Crystal	Symmetry	Functional	Remark	net magnetic moment μ [Bohr magnetons per atom]
TlSbTe2	No. 166	HSE06+D3	-	0.0
MgBeAlCl7	R3	r²SCAN+rVV10	-	0.0
LiZrP8	No. 2	DFT-PBEsol	-	0.0
CsVF6	No. 166	r²SCAN+rVV10	-	0.0
Li2Hg3PbBi4	No. 123	r²SCAN+rVV10	-	0.0
MgAg5Zn4	C2/m	DFT-r2SCAN	-	0.0
ordered Mg0.25Zn0.75O	No. 221	DFT-r2SCAN	-	0.0
BaCuScTe3	Cmcm	HSE06+D3	-	0.0
NaLiO	No. 198	vdW-DF3-opt2	-	0.0
AgMo6Se8	No. 148	r²SCAN+rVV10	-	0.0
CdPO3	No. 162	vdW-DF3-opt2	-	0.0
ArAs2	P63/mmc	r²SCAN+rVV10	-	0.0
BiNiO3	No. 161	DFT-r2SCAN	-	0.0
Na2CdS2	No. 164	DFT-r2SCAN	-	0.0
NaMgN	P4/nmm	rev-vdW-DF2	-	0.0
ZnIn2SnN4	No. 31	DFT-r2SCAN	-	0.0
ThIr2Be2	No. 139	DFT-PBEsol	-	0.0
LiCuGa2Te4	No. 82	DFT-HSE06	-	0.0
BaPtH4	No. 83	r²SCAN+rVV10	-	0.0
Nb3WS8	No. 160	optB86b-vdW	-	0.0
Cs2TlBiF6	No. 225	r²SCAN+rVV10	-	0.0
NaCa2N	No. 63	DFT-r2SCAN	-	0.0
PbThI6	No. 149	rev-vdW-DF2	-	0.0
Cs2ZnSiTe4	No. 121	r²SCAN+rVV10	-	0.0
AlSn2TaO6	No. 163	DFT-HSE06	-	0.0
RbBa3Bi4O12	No. 167	DFT-r2SCAN	-	0.0
SnO(SO4)	No. 15	r²SCAN+rVV10	-	0.0
ThCr2Si2-type KNi2Se2	-	DFT-r2SCAN	-	0.5
ReIrP	No. 216	DFT-PBEsol	-	0.0
LaAuBi2	No. 129	r²SCAN+rVV10	-	0.0
cubic PbMoO3	-	DFT-r2SCAN	-	0.0
Cr3Ti2CN4	R-3m	DFT-r2SCAN	the magnetic order is undecided	0.0